Computed values

With DFT (r2SCAN), we obtain for monoclinic lithium lanthanum platinum oxide LiLa2PtO6 (P21/c) an unscreened plasma frequency of 0.63 eV, a Fermi velocity vF (rms) of 0.79 ×10⁵ m/s, an electrical resistivity times electron MFP of 110 ×10⁻¹⁶ Ω m², a minimum plasma energy ħω_p of 0.40 eV, a maximum Drude plasma frequency of 0.76 eV and a best-axis ρλ of 82.2 ×10⁻¹⁶ Ω m².